{"formula": "Al2GaAs3(010) surface", "sg": "Imm2", "case": "slab thickness = 6.1 Å", "xc": "r²SCAN", "theoretical min. direct gap [eV]": 0.985}
{"formula": "InGa5Se4S2", "sg": "Cm", "case": "two-dimensional (2D) nanosheet, 1L", "xc": "DFT-LDA", "m_e* [m_e]": 0.17}